At the ωB97M-V//r2SCAN+rVV10 level, the reaction [C2H5O]* + Ru(tmm)(CO)3 → [C2H5O]Ru(tmm)(CO)2* + CO (Ru(tmm)(CO)3 = tricarbonyl(trimethylenemethane)ruthenium) at a full inhibitor layer of ethanol (bound by EtOH + OH* → C2H5O* + H2O; 4.7 per nm²) on a-Ta$_2$O$_5$ slab with 4.7 surface OH per nm² (cell footprint 1.27 nm²) (remark: not checked against measurements; one patch of a glass that a learned potential made; the slab has a lower form) shows a ΔE, separated reactants → separated products of 1.33 eV.
At the RPBE ΔSCF on r2SCAN+rVV10 geometries level, a Si atom (in C3H9Si; bonded to 3 C, and to Si of the surface) of reacted SiHMe3 (split into C3H9Si (on Si and Ti) and H (on Si and Ti)) on bare TiSi$_2$ (001) substrate (C54 phase) (surface coverage 0.64 nm⁻²) (remark: not checked against measurements; the thin slab distorts; the surface is metastable, as it has a lower form; other products may be lower) shows a core-level Si 2p3/2 binding-energy shift (relative to Si bonded to H and 3 C in gaseous SiHMe3, after adding the adsorbate-free surface's work function) of -2.09 eV.
At the HSE06 on r2SCAN geometries level, an O atom (bonded to 1 In and 3 Zn; 2.47 Å from the defect) at an O vacancy (charge +2; the missing O was bonded to 1 In and 3 Zn; nearest metals Zn at 2.1 Å, In at 2.2 Å, Zn at 2.3 Å, Zn at 2.4 Å and In at 3.4 Å) in amorphous indium zinc oxide with an atomic In:Zn ratio of 1:3 (remark: such values missed their lab check; a learned potential made the glass; includes a lasting rearrangement of the glass) shows a nuclear quadrupole coupling constant C_Q of ¹⁷O of 5.91 MHz.
At the RPA+rSE@PBEsol//r2SCAN+rVV10 level, CH4 adsorbed on Si(100)-(2×1), with one Cl on each dimer atom (coverage 0.85 per nm², intact) (remark: not checked against measurements) shows an adsorbate binding energy E$_b$ (more negative = stronger binding) of -0.11 eV.
At the ωB97M-V//ωB97X-D3(BJ) level, gaseous Ta(tBu)F4 (name: (tert-butyl)tetrafluorotantalum) shows an energy change of the cation on relaxation from the neutral geometry of -1.42 eV and an energy of the relaxed anion relative to the anion at the neutral geometry of -0.58 eV.
At the LDA on rescaled PBEsol geometries level, the step along [001] on the (110) surface of W in Im-3m (unreconstructed, one layer high, from the vicinal (750) surface with terraces 13.4 Å wide) (remark: such dipoles came out smaller than the few measured ones) shows a step-induced dipole moment μ per edge repeat (μ > 0 lowers the work function) of 0.261 D.
At the r2SCAN+rVV10//rev-vdW-DF2 level, atomic H adsorbed on Ru(0001) precovered with 1.3 cymene per nm² (1.59 nm² cell, cymene: p-cymene) (remark: the same calculation in rev-vdW-DF2 missed its lab check on clean surfaces; the clean surface's cell may differ in width) shows a ΔE$_{ads}$ relative to the clean surface (positive = weaker adsorption) of 0.00 eV.
According to PBE0-D3(BJ)//ωB97X-D3(BJ), the gas-phase dissociative electron attachment e⁻ + NiCl2(NHMe2) → NiCl(NHMe2) + Cl⁻ (remark: not checked against measurements) has a thermodynamic energy threshold E$_{thr}$ at 0 K of -0.03 eV.
At the r2SCAN with HSE06 band edges + a hydrogenic model with r2SCAN's band mass level, the $\mathrm{Ag_{i}}$ defect in tetragonal ordered Ge$_{0.25}$Si$_{0.75}$ in P$\bar{4}$m2 (alloy with ordered site occupancies) (remark: a lower state may be missing; less sure for a partly filled d or f shell; this method missed its lab check) shows a charge-state transition level (0/+) referenced to the VBM of 0.90 eV and a charge-state transition level (0/+) under the CBM of 0.03 eV.
According to HSE06 (partly with r2SCAN force constants) + T-matrix and Boltzmann transport, the $\mathrm{Mg_{C}}$ defect in 4H-SiC (4H polytype, Mg displaced from the quasi-cubic C site into a vacancy-interstitial-like configuration, q = +4, defect density 1e20 cm^-3, without phonon-carrier scattering, within the RTA at 300 K) (remark: the same calculation in r2SCAN missed its lab check on dopants that give free carriers; the defect's scattering is probably a little low; from a small supercell, whose images affect the defect strongly; rough, as an atom is too loosely held to be harmonic) has a frequency at which the cumulative κ$_L$ reaches 50% of its total of 3.7 THz and a mean free path below which phonons carry 50% of the heat of 510 nm.
According to r2SCAN meta-GGA, HfO2 in P21/c (baddeleyite structure, axes a < b < c, β = 100°, in uniaxial strain normal to (100), lateral lattice held) (remark: past the peak, where the crystal may have given way; past the first instability in r2SCAN) has a stored elastic energy at 12.8% elongation of 181.3 meV per atom.
At the HSE06 (relaxed in HSE06) level, fluorine substituting for oxygen in amorphous indium gallium zinc oxide (In:Ga:Zn = 4:1:1) (mean value over the sites) (remark: a learned potential made the glass; not checked against measurements; the sites that gave a value needn't be typical) shows a reaction energy for filling the oxygen vacancy with ½F$_2$ (charge state 0 → +1, Fermi level at the CBM, negative if favorable) of -4.64 eV and a reaction energy for filling the oxygen vacancy with ½F$_2$ (charge state +2 → +1, Fermi level at the CBM, negative if favorable) of -4.04 eV.
According to ωB97M-V without VV10//ωB97X-D3(BJ), gaseous ZnMe(OiPr) (name: isopropoxo(methyl)zinc) has a μ of 1.27 D.
At the r2SCAN meta-GGA level, an O atom (bonded to 1 In, 2 Ga and 1 Zn; 3.46 Å from the defect) at an O vacancy holding two H (charge +2; as one H on metal and a hydroxyl; the missing O was bonded to 1 In and 2 Ga; nearest metals Ga at 1.7 Å, In at 2.2 Å, Ga at 2.5 Å, Zn at 3.0 Å and Ga at 3.5 Å) in low-density amorphous InGaZnO$_4$ (5.53 g/cm³) (remark: not checked against measurements; a learned potential made the glass; without the cell's charged background, about 0.2 eV higher per unit of positive charge; with the core hole its sign may differ) shows an O 1s BE shift (initial state only) vs. mean O BE of the defect-free film of 0.52 eV and an initial-state O 1s core-level shift (CLS) from the same atom's binding energy in the pristine structure of 0.13 eV.
According to r2SCAN+rVV10 on r2SCAN geometries, Pb_i in CDO (SiCOH), CH3/Si = 2/3 (net charge 0, mean of per-cell minimum-energy sites) (remark: not checked against measurements; the glass is a bond-switching model) has a solution energy with respect to elemental bulk Pb of 2.19 eV and an insertion energy relative to an isolated Pb atom of -0.90 eV.
According to r2SCAN+rVV10//rev-vdW-DF2, the dissociation of adsorbed CH$_3$C(CH)NCCH$_2$ into adsorbed CH$_3$CCH and CH$_2$CN on the Si-terminated CoSi$_2$(111) surface (remark: the same calculation in rev-vdW-DF2 missed its lab check) has an activation energy (E$_a$) relative to the adsorbed reactant state of 1.17 eV.